Calculated properties

CoSi (No. 225) by GGA-PBE => density of states within about 0.2 eV of the Fermi level 0.754 states/eV per atom, energy relative to the P213 structure 708.4 meV/atom
Ti₄CrN₅ (No. 87) by LAK => density of states within about 0.2 eV of the Fermi level 0.421 states/eV per atom, spin polarisation near the Fermi level 6.46 %, largest spin moment on one atom 2.585 μB